r2SCAN+rVV10 run on TiRu3O8 (C2/m), -1% uniaxial strain along [001] finished: calculated band gap = 0.0 eV
DFT (LDA) run on CaFe₂Si₄O₁₂ (C2, No. 5) (remark: not the ground state) finished: calculated band gap = 0.4 eV
GLLB-SC run on ordered Ba₀.₅Ca₀.₅TiO₃ (P4/mmm, No. 123), ε_biax = +3% in the (110) plane finished: calculated band gap = 3.6 eV
DFT-PBEsol run on scheelite ZrGeO₄, ε_biax = +2.4% in the (110) plane finished: calculated band gap = 3.7 eV